Calculations on rhombohedral V4WC4O (space group R-3m) with hybrid DFT (HSE06) yield a density of states within about 0.2 eV of the Fermi level of 0.449 states/eV per atom.